Relaxed structures from a DFT study of N on O's site near the interface of amorphous Al2O3 on amorphous InGaZnO4

They can include metastable forms and reference structures, such as a clean host or a free molecule. Learned potentials proposed many of the starting structures, and made any amorphous part.

A periodic cell (Al52Ga20In20NO157Zn20, charge +4, net moment 1 μB), relaxed in HSE06:
270
Lattice="11 0 0 0 11 0 0 0 25.6374" pbc="T T T"
In 2.462 3.865 0.331
O 7.488 9.276 0.274
O 0.357 10.055 0.291
Zn 3.4 0.617 0.675
Zn 6.404 10.72 0.777
O 5.964 7.073 0.9
In 9.44 9.293 0.866
In 3.516 7.423 1.022
O 5.714 3.059 1.133
Ga 5.57 5.013 1.086
O 3.768 5.347 1.113
O 1.404 7.807 1.145
O 9.162 4.312 1.242
In 0.052 6.209 1.173
Zn 10.78 3.134 1.52
O 3.446 9.866 1.528
O 10.892 1.228 1.605
O 2.878 2.242 1.616
Zn 1.567 9.667 1.874
O 9.372 7.338 2.118
O 0.786 4.605 2.293
O 5.982 0.202 2.582
Ga 6.048 2.099 2.638
O 8.992 10.348 2.64
O 6.361 5.22 2.865
O 4.297 7.675 2.936
Zn 8.199 4.267 2.96
In 6.385 7.333 2.968
Ga 10.444 0.382 3.171
O 7.751 2.322 3.189
Ga 2.951 2.087 3.427
N 9.436 7.457 3.449
In 4.355 9.842 3.442
O 0.605 9.821 3.569
O 1.296 6.864 3.737
O 4.741 2.538 3.874
O 3.011 0.348 3.986
Ga 1.504 4.961 3.966
O 8.308 7.339 4.057
In 7.546 10.59 4.136
Ga 0.096 8.129 4.237
O 6.167 9.017 4.297
O 1.82 3.1 4.4
Zn 3.107 7.158 4.447
Zn 5.237 4.867 4.587
O 10.335 1.383 4.663
O 9.03 4.395 4.697
O 3.339 5.259 4.736
Zn 8.076 2.541 5.116
Zn 1.975 10.253 5.148
O 3.405 8.864 5.219
Zn 10.7 3.249 5.539
O 6.768 0.934 5.589
Ga 5.331 2.091 5.622
O 6.352 3.665 5.662
O 0.758 4.916 5.744
O 8.796 10.122 5.756
O 5.984 6.379 5.997
O 10.912 8.241 6.008
In 7.894 5.27 6.179
In 5.281 8.409 6.347
In 2.583 3.905 6.361
In 10.049 0.566 6.642
O 3.8 2.094 6.586
O 9.209 2.527 6.757
Zn 0.249 6.386 6.831
O 1.019 10.644 6.786
O 4.89 10.448 6.926
In 9.023 8.438 6.982
O 1.06 2.603 7.239
O 9.326 6.372 7.3
Zn 2.237 1.048 7.454
O 7.097 8.729 7.635
In 6.819 10.901 7.609
O 1.661 7.305 7.712
O 3.97 4.343 7.833
Zn 5.59 5.392 7.85
Ga 1.014 9.022 7.853
O 7.435 4.629 8.122
O 8.73 0.388 8.345
O 6.133 1.845 8.446
O 4.526 8.234 8.354
Ga 4.424 2.636 8.512
In 8.069 2.658 8.552
O 10.306 8.922 8.641
Ga 4.143 10.156 8.618
O 3.429 1.038 9.015
Zn 2.973 7.309 9.04
O 2.358 9.611 9.048
In 0.392 2.858 9.196
Zn 8.944 5.55 9.194
O 0.34 0.835 9.622
O 9.561 3.675 9.64
O 5.581 6.146 9.616
In 6.294 8.146 9.632
O 5.775 10.3 9.642
O 1.858 3.886 10.069
O 8.143 7.196 10.176
Ga 9.908 7.921 10.184
O 4.597 3.328 10.309
O 10.765 6.352 10.308
In 9.557 0.201 10.404
Zn 2.078 10.996 10.393
Zn 6.108 1.129 10.482
O 7.999 1.635 10.584
Ga 4.529 5.182 10.799
O 3.078 6.569 10.774
Ga 3 2.9 11.216
O 9.758 9.364 11.323
In 1.158 5.331 11.517
O 2.216 1.369 11.742
In 9.072 2.966 11.803
O 3.145 9.539 11.845
Zn 7.405 6.359 11.956
Ga 4.093 7.595 12.021
O 5.691 8.6 11.99
O 5.224 1.237 12.187
O 10.932 3.663 12.238
O 3.137 4.387 12.27
O 5.347 6.05 12.271
O 8.033 4.631 12.417
O 10.067 1.036 12.496
Zn 4.811 10.398 12.459
Ga 0.858 1.271 12.975
Ga 9.691 8.914 13.111
O 8.148 7.827 13.197
O 0.444 8.25 13.353
Ga 2.143 9.166 13.361
O 3.141 7.464 13.546
Zn 4.336 4.914 13.64
O 0.745 5.561 13.592
Ga 5.94 2.006 13.666
O 7.812 2.207 13.727
Ga 6.536 8.497 13.766
O 1.324 10.764 13.939
O 5.857 3.794 14.029
Al 0.031 4.017 14.042
Al 7.679 4.128 14.079
O 6.137 10.252 14.1
O 0.888 2.486 14.305
Al 0.621 6.962 14.567
O 9.432 9.992 14.563
In 9.241 1.085 14.811
O 9.385 3.906 14.808
O 7.371 5.617 15.087
O 3.011 9.31 15.132
O 5.686 7.676 15.283
O 5.275 1.5 15.365
O 4.054 5.771 15.403
Al 3.537 7.584 15.363
O 10.134 7.249 15.463
Al 1.814 10.475 15.663
Al 6.104 10.976 15.704
O 3.01 3.458 15.8
O 1.879 6.823 15.751
Al 5.755 5.8 15.911
O 0.597 4.29 16.002
Al 8.61 6.515 16.014
Al 9.786 8.978 15.983
Al 1.347 2.548 16.057
Al 2.338 5.093 16.086
O 7.754 0.364 16.234
O 2.168 1.021 16.31
O 10.456 1.928 16.449
Al 4.549 2.82 16.39
O 8.185 8.263 16.395
O 0.367 9.675 16.418
Al 9.789 3.652 16.638
O 5.684 4.168 16.803
O 5.494 9.8 16.859
Al 6.508 8.284 16.964
O 8.049 2.877 17.227
O 8.922 5.215 17.194
O 3.865 7.713 17.291
O 6.605 6.447 17.424
Al 7.256 4.392 17.6
O 2.639 10.177 17.743
Al 7.853 1.224 17.774
O 4.22 1.956 17.888
O 2.342 5.27 17.851
Al 4.117 9.349 17.851
O 1.479 2.607 18.04
Al 2.561 1.068 18.126
Al 0.896 9.585 18.129
Al 2.674 6.907 18.341
O 10.319 3.615 18.501
Al 10.842 1.842 18.634
O 1.271 7.916 18.599
O 6.449 0.61 18.687
O 10.153 9.129 18.687
O 0.799 0.24 18.845
O 9.268 0.895 18.774
Al 1.168 4.285 18.773
O 6.748 8.543 18.754
Al 7.209 6.828 19.155
O 7.428 4.745 19.336
Al 9.415 5.031 19.331
O 8.953 6.809 19.337
Al 5.021 1.541 19.42
Al 10.647 7.494 19.414
O 0.187 5.688 19.503
O 4.535 9.38 19.64
Al 9.439 10.386 19.681
Al 6.357 10.021 19.788
O 3.308 0.892 19.872
O 3.541 6.733 19.875
O 2.154 4.119 20.294
O 0.444 1.988 20.436
O 5.841 2.856 20.435
O 5.996 6.44 20.408
O 7.951 10.219 20.539
Al 0.928 0.252 20.716
Al 6.104 4.67 20.749
Al 4.846 7.801 20.706
O 5.524 0.366 20.916
O 2.023 9.781 20.872
Al 3.706 10.479 20.939
Al 3.003 5.495 21.012
O 9.565 4.692 21.08
O 10.971 7.644 21.134
O 10.38 10.485 21.118
Al 1.413 2.995 21.443
O 6.17 8.803 21.517
Al 0.078 5.79 21.644
Al 6.463 1.696 21.686
O 4.421 4.692 21.777
Al 1.612 8.197 21.782
O 1.834 6.358 21.965
O 3.634 8.211 22.008
Al 7.621 9.544 22.123
O 8.145 2.137 22.182
Al 8.662 3.865 22.271
O 7.081 4.722 22.302
O 2.769 2.394 22.443
O 0.971 0.515 22.537
O 0.623 4.082 22.505
O 3.824 10.867 22.793
Al 4.165 3.333 22.885
Al 10.624 10.254 22.859
O 9.087 9.057 22.995
O 7.073 0 23.14
O 5.558 2.225 23.129
Al 2.449 0.86 23.294
O 10.297 6.04 23.265
O 0.797 8.928 23.323
Al 4.167 8.039 23.641
Al 8.355 1.198 23.722
Al 6.636 5.719 23.678
Al 9.46 7.464 23.735
Al 5.34 10.837 23.709
O 9.261 3.801 23.948
O 5.274 6.73 23.981
Al -0.001 4.377 24.096
O 9.9 0.454 24.18
O 7.77 7.02 24.159
O 5.382 9.181 24.344
O 4.064 3.424 24.645
O 2.849 8.084 24.777
O 2.05 0.758 24.961
Al 5.651 2.522 25.025
Al 1.074 8.495 25.038
O 7.523 1.998 25.083
O 6.624 4.59 25.082
Al 6.52 7.965 25.078
O 0.398 2.818 25.231
O 1.038 5.272 25.241
O 5.17 0.736 25.272
O 10.304 7.759 25.29
Al 0.316 0.956 25.436
Ga 8.233 3.685 25.459

A periodic cell (Al52Ga20In20O158Zn20), relaxed in r2SCAN:
270
Lattice="11 0 0 0 11 0 0 0 25.6374" pbc="T T T"
O 7.663 9.457 0.109
O 0.462 10.081 0.249
In 2.488 3.924 0.458
Zn 3.463 0.596 0.736
O 5.888 7.226 0.711
In 9.571 9.247 0.928
Zn 6.806 10.961 0.892
Ga 5.583 5.064 1.049
O 5.635 3.106 1.091
O 3.803 5.46 1.101
In 3.683 7.602 1.079
O 1.561 7.838 1.109
O 9.21 4.4 1.236
In 0.169 6.275 1.282
Zn 10.738 3.147 1.543
O 10.933 1.25 1.614
O 2.908 2.221 1.671
O 3.41 9.893 1.67
Zn 1.52 9.631 1.96
O 0.939 4.511 2.21
O 9.846 7.614 2.187
O 8.791 10.608 2.394
O 5.933 0.235 2.57
Ga 5.976 2.126 2.607
O 6.446 5.441 2.697
In 6.69 7.555 2.759
O 7.702 2.542 2.914
Zn 8.193 4.484 3.005
Ga 10.326 0.358 3.094
O 4.429 7.747 3.097
Ga 2.879 2.068 3.499
O 0.297 9.753 3.462
O 1.004 6.767 3.665
In 4.245 9.96 3.656
O 4.694 2.505 3.861
In 7.41 9.922 3.918
Ga 1.408 4.925 3.982
Ga 10.455 7.811 3.961
O 2.724 0.363 4.135
O 8.65 6.869 4.091
Zn 2.869 7.202 4.289
O 1.689 3.082 4.426
Zn 5.189 5.586 4.498
O 9.288 4.046 4.633
O 3.223 5.287 4.586
O 10.168 1.292 4.655
Zn 8.403 2.244 4.673
Zn 1.485 10.068 5.032
O 2.992 8.86 5.184
O 5.708 9.879 5.186
O 6.34 4.284 5.326
O 7.76 6.978 5.287
Ga 5.541 2.658 5.518
Zn 10.994 3.083 5.61
O 8.489 10.119 5.716
O 6.971 1.548 5.798
O 10.571 8.204 5.754
O 0.799 4.989 5.864
In 8.236 5.037 6.104
O 5.117 6.665 6.156
In 2.705 4.132 6.422
In 9.881 0.462 6.638
O 4.064 2.385 6.561
In 4.566 8.553 6.639
Zn 0.219 6.577 6.745
O 0.882 10.701 6.785
In 8.698 8.285 6.85
Zn 2.642 0.98 7.097
O 9.693 2.56 7.101
In 6.494 10.917 7.083
O 1.411 2.579 7.154
O 4.278 10.599 7.295
O 9.366 6.299 7.495
Zn 5.584 5.53 7.62
O 1.571 7.594 7.665
O 6.871 8.859 7.783
O 7.298 4.444 7.883
O 3.966 4.499 8.049
Ga 0.861 9.246 7.966
O 8.38 0.356 8.144
O 6.019 1.774 8.548
In 8.001 2.519 8.471
Ga 4.388 2.705 8.534
O 10.086 9.047 8.633
In 0.19 3.017 8.815
O 4.227 8.338 8.788
O 3.252 1.239 9.102
Zn 8.457 5.49 9.137
Ga 3.903 10.24 9.107
O 2.026 9.773 9.339
Zn 2.441 7.464 9.374
O 10.912 1.042 9.486
O 5.942 6.145 9.465
O 9.354 3.765 9.646
In 6.21 8.238 9.704
O 1.677 3.867 9.986
In 9.293 10.91 10.015
Zn 1.621 0.481 10.119
O 5.496 10.334 10.111
Ga 10.014 7.872 10.164
O 8.315 7.103 10.253
O 4.579 3.378 10.374
O 0.514 6.915 10.404
Zn 6.038 1.241 10.488
Ga 4.725 5.233 10.497
O 7.997 1.478 10.582
O 3.246 6.417 10.751
Ga 2.883 2.95 11.125
O 9.777 9.364 11.314
In 1.242 5.33 11.565
O 2.138 1.382 11.702
In 9.109 2.845 11.695
O 3.366 9.29 11.877
Zn 7.487 6.299 11.976
Ga 4.192 7.478 12.048
O 5.893 8.393 12.001
O 5.202 1.24 12.231
O 10.886 3.727 12.154
O 5.399 5.878 12.155
Zn 5.008 10.315 12.212
O 8.071 4.537 12.407
O 2.865 4.208 12.451
O 10.11 1.119 12.775
Ga 0.935 1.276 13.069
Ga 9.791 8.9 13.101
O 8.302 7.724 13.248
Ga 2.263 9.105 13.334
O 0.537 8.24 13.431
Zn 4.298 4.825 13.503
O 3.198 7.298 13.557
Ga 5.921 2.01 13.68
O 0.698 5.537 13.697
O 7.783 2.19 13.787
Ga 6.683 8.434 13.774
Al 10.981 3.975 13.895
O 1.484 10.744 13.925
O 6.274 10.191 14.041
O 5.848 3.804 14.081
Al 7.725 4.055 14.071
O 0.974 2.593 14.339
O 9.492 9.918 14.585
Al 0.688 6.946 14.653
In 9.296 1.043 14.781
O 9.465 3.871 14.844
O 7.453 5.559 15.066
O 3.095 9.226 15.116
O 5.739 7.599 15.239
Al 3.639 7.505 15.343
O 5.318 1.428 15.381
O 4.122 5.688 15.378
O 10.225 7.204 15.59
Al 6.192 10.912 15.641
Al 1.923 10.427 15.653
O 3.063 3.392 15.833
O 1.973 6.772 15.813
Al 5.821 5.678 15.852
Al 8.671 6.457 16.028
Al 9.837 8.943 16.03
Al 1.384 2.522 16.099
Al 2.475 5.047 16.122
O 7.829 0.282 16.226
O 2.217 0.989 16.306
O 10.523 1.873 16.44
Al 4.598 2.746 16.401
O 0.698 4.257 16.403
O 8.208 8.206 16.368
O 0.454 9.646 16.395
Al 9.837 3.577 16.679
O 5.732 4.088 16.813
O 5.553 9.753 16.797
Al 6.523 8.207 16.925
O 8.072 2.792 17.212
O 8.927 5.139 17.213
O 3.985 7.682 17.289
O 6.636 6.379 17.397
Al 7.289 4.304 17.621
O 2.722 10.154 17.709
Al 7.904 1.141 17.765
Al 4.202 9.328 17.834
O 4.276 1.899 17.911
O 2.61 5.213 17.886
Al 2.619 1.026 18.142
O 1.533 2.529 18.106
Al 0.98 9.559 18.104
Al 2.764 6.886 18.319
O 10.272 3.478 18.545
Al 1.142 4.312 18.491
O 1.387 7.926 18.583
O 10.199 9.066 18.604
O 6.492 0.533 18.671
Al 10.888 1.787 18.69
O 6.787 8.505 18.709
O 9.324 0.806 18.759
O 0.857 0.184 18.858
O 0.111 5.725 18.91
Al 7.23 6.792 19.133
O 7.478 4.682 19.346
Al 9.464 5.017 19.255
Al 10.704 7.415 19.296
Al 5.08 1.471 19.443
O 8.949 6.801 19.386
O 4.593 9.348 19.618
Al 9.507 10.302 19.661
Al 6.416 9.963 19.778
O 3.359 0.828 19.895
O 3.526 6.76 19.918
O 1.903 4.262 20.268
O 5.991 6.384 20.344
O 5.923 2.789 20.421
O 0.445 1.911 20.487
O 8.017 10.19 20.52
Al 0.994 0.2 20.732
Al 6.137 4.618 20.729
Al 4.891 7.766 20.698
O 2.064 9.738 20.839
O 5.587 0.315 20.919
O 9.755 4.696 21.027
Al 2.99 5.468 20.982
O 0.127 7.452 21.02
Al 3.759 10.397 20.981
O 10.46 10.38 21.099
Al 1.365 3.029 21.417
O 6.259 8.75 21.447
O 4.411 4.585 21.627
Al 6.516 1.657 21.723
Al 0.171 5.751 21.815
Al 1.692 8.164 21.755
O 3.698 8.326 21.964
O 1.951 6.331 22.104
Al 7.658 9.544 22.113
O 8.206 2.164 22.174
Al 8.762 3.908 22.241
O 7.17 4.75 22.252
O 2.766 2.41 22.37
O 1.039 0.448 22.553
O 0.646 4.054 22.609
O 3.884 10.91 22.812
Al 4.153 3.348 22.873
Al 10.673 10.225 22.866
O 9.127 9.041 22.96
O 7.101 0.044 23.102
O 5.592 2.288 23.125
Al 2.498 0.9 23.3
O 10.226 6.009 23.286
O 0.847 8.874 23.266
Al 6.655 5.734 23.641
O 5.148 6.509 23.625
Al 4.218 7.946 23.585
Al 8.42 1.242 23.733
Al 9.476 7.475 23.765
Al 5.379 10.802 23.762
O 9.264 3.751 23.965
O 9.951 0.456 24.148
O 7.751 7.071 24.146
Al 0.01 4.292 24.214
O 5.481 9.098 24.196
O 4.018 3.413 24.631
O 2.957 8.169 24.748
O 2.137 0.824 24.976
Al 5.609 2.511 25.023
Al 1.173 8.501 25.016
O 7.546 1.977 25.129
O 6.664 4.633 25.068
Al 6.682 8.155 25.09
O 10.408 7.796 25.221
O 5.234 0.707 25.298
O 0.387 2.792 25.253
O 1.037 5.286 25.267
Al 0.387 0.946 25.461
Ga 8.237 3.696 25.513
